DFT results

Task: estimate the MACE-MPA-0 (machine-learned potential) result for TiPt₆Pd (P4/mmm) (biaxial ε_∥ = +2%, (001) plane).
Answer: cell volume per atom 15.7 Å^3/atom

Task: estimate the EDIP (force field) result for 27R-SiC (biaxial ε_∥ = -0.8%, (0001) plane).
Answer: strain energy per atom 2.145 meV/atom and mean in-plane normal stress in the tension-positive convention -4.176 GPa

Task: estimate the DSH result for wurtzite CdS (+1.5% shear deformation between [0001] and [11̄00]).
Answer: calculated E_g (direct) 2.566 eV
When unstrained CdS (hexagonal, P63mc) is measured, the band gap is 2.42 eV.

Q: What does SOGGA give for AgZn₂Ga (R3m)?
A: The density of states within about 0.2 eV of the Fermi energy is 0.268 states/eV per atom and the average band velocity magnitude at E_F is 9.972 10⁵ m/s.

Task: estimate the LDA (VWN) result for NiIn₂ (Fm3̄m) (biaxial ε_∥ = +1%, (001) plane).
Answer: density of states within about 0.2 eV of the Fermi energy 0.451 states/eV per atom and average band velocity magnitude at E_F 9.519 10⁵ m/s

Task: estimate the HSE06+D3(BJ) result for HfZrS3Te (Cm) (+1.5% biaxial strain in the (100) plane, other dimensions held).
Answer: calculated E_g (direct) 0.673 eV, strain energy per atom 4.960 meV/atom and mean in-plane normal stress in the tension-positive convention 2.177 GPa

Task: estimate the r²SCAN+D3(BJ) result for Au3SF2 (Immm).
Answer: calculated band gap E_g 0.00 eV

Q: What does r2SCAN give for ordered CsK₀.₇₅Rb₀.₂₅Te (P4̄3m)?
A: The conduction-band effective mass is 0.33 m₀.

Task: estimate the r2SCAN result for monoclinic wolframite ScNbO₄ (ε_[001] = +2%, uniaxial).
Answer: low-frequency dielectric constant 27.0

Task: estimate the PBE0 result for MgLaAgP₂ (P3m1) (with the lattice vectors of MgLaAuP₂).
Answer: calculated E_g (direct) 2.688 eV

Task: estimate the HSE06 result for CdGa₄Sb₄Se (R3m).
Answer: cell volume per atom 29.0 Å^3/atom

Q: What does OFR2 give for ordered Si₀.₅Sn₀.₅ (R3̄m) (ε_[0001] = +1%, uniaxial)?
A: The density of states within about 0.2 eV of the Fermi energy is 0.218 states/eV per atom, the average band velocity magnitude at E_F is 4.558 10⁵ m/s, the strain energy per atom is 0.611 meV/atom and the tension-positive uniaxial stress is 1.093 GPa.

Q: What does HSE06+D3(BJ) give for HfSSe (P3̄m1)?
A: The frequency of the lowest Γ-point optical mode (negative values denote imaginary frequencies) is 27.75 1/cm.

Task: estimate the MS0 result for Ti₄IrCu (P4/mmm).
Answer: heat of formation -0.45 eV per atom

Task: estimate the r2SCAN result for Na₄ZnAs₂ (R3̄m) (-2.4% biaxial (0001) strain at constant perpendicular cell length) (remark: without LO-TO splitting).
Answer: maximum zone-center phonon frequency (no LO-TO splitting) 341 1/cm

Task: estimate the r2SCAN result for KLiCdTe₂ (P3m1).
Answer: D_calc 4.274 g/cm^3, avg. NN distance r_NN 2.954 Å, a-axis length 4.694 Å, unit-cell edge length c 8.420 Å and average Te-site bond length (4 nearest neighbors) 2.879 Å